DFT results

Formula	Space group	Case	Theory	Computed band gap [eV]	measured
Cu1 Nb1 O3	C2/m	+2% isotropic strain within the (001) plane	GW (G₀W₀@r²SCAN)	2.27	unstrained Cu1 Nb1 O3 (monoclinic, C2/m): band gap = 2.0 eV
Al1 Ga3 N3 P1	Pm	+1.6% strain along [100], no Poisson relaxation	HSE06 hybrid DFT	0.63	-
Ag2 Rb2 S4 Th1	C2/m	-	mTASK	2.86	-
Cu2 La1 Mg1	Fm3̄m	-	HISS	0.00	-
Hf3 S8 Sn1	P2	-	HSE06 hybrid DFT	0.94	-
ordered CuS₀.₅Te₀.₅	I4̄2d	-	DFT-LDA	0.00	-
Ac1 Hg1 I1 O6	P312	-1.5% isotropic strain within the (0001) plane	HSE06 hybrid DFT	3.20	-
Be1 S2 Se2 Zn3	Amm2	-	DD-PBE0	3.31	-
Ag6 Se6 Te1	R3̄m	-	HISS	0.00	-
In2AlAs3	P3m1	-	HSE06 hybrid DFT	0.99	-
Pt3Pd	I4/mmm	+1.5% biaxial strain in the (001) plane	r2SCAN meta-GGA	0.00	-
RaAuSeF	P4/nmm	-1.5% biaxial strain in the (110) plane, other dimensions held	r2SCAN meta-GGA	0.64	-
Ca1 Mg1 Se2	P4/mmm	-	optB88-vdW	1.39	-
B1 K1 Mg1 N2	I4̄m2	-	HSEsol	2.21	-
Au1 Sb1 Se2	R3̄m	same cell size and shape as InSbSe₂	GGA-PBEsol	0.00	-
Bi1 Ca2 Cd2 P2 Sb1 Sr2	Cm	-	CAM-B3LYP+SOC	3.06	-